When interstitial Cu in ordered Mg0.2Zn0.8Te (space group P3m1, no. 156) is calculated with r²SCAN+rVV10, the change in cell volume induced by one extra copper atom is 16.1 Å^3 and the net spin moment change of the simulation cell after inserting one copper atom is 0.00 μB.

When interstitial Cu in NiRuS4 (space group P21/c, no. 14) is calculated with r²SCAN, the change in cell volume induced by one extra copper atom is 16.3 Å^3 and the net spin moment change of the simulation cell after inserting one copper atom is 2.99 μB.

We ran r²SCAN on interstitial Cu in magnesium metasilicate ilmenite and found that its change in cell volume induced by one extra copper atom is 18.0 Å^3.

We ran r²SCAN+U on interstitial Cu in BaLa8CoSi6O26 (space group P3) and found that its change in cell volume induced by one extra copper atom is 20.0 Å^3 and its net spin moment change of the simulation cell after inserting one copper atom is -1 μB.

When interstitial Cu in SrLaNi8B2 (space group P6/mmm, no. 191) is calculated with r²SCAN, the change in cell volume induced by one extra copper atom is 17.0 Å^3 and the net spin moment change of the simulation cell after inserting one copper atom is 0.00 μB.

We ran r²SCAN on interstitial Cu in silver tantalate (space group R-3c, no. 167) and found that its change in cell volume induced by one extra copper atom is 12.2 Å^3 and its net spin moment change of the simulation cell after inserting one copper atom is 0.00 μB.